Simulation summary

Calculations on Ta2W3Ti2 (R-3m) with r2SCAN+SOC yield a density of states within about 0.2 eV of the Fermi level of 1.149 states/eV per atom.

Calculations on Cu2SnTe3 (Imm2) (at 6 gigapascals) with MN15-L yield a density of states within about 0.2 eV of the Fermi level of 0.042 states/eV per atom.

Calculations on CdGeN2 (I-42d) with DD-r2SCANH yield a theoretical band gap of 2.14 eV.

With r²SCAN, we obtain for CsRb2MgBr5 (Immm) a lattice constant a of 5.282 Å, a lattice constant b of 7.940 Å, a lattice constant c of 16.02 Å, a density of 3.596 g/cm³ and a mean distance to the nearest neighbour of 2.969 Å.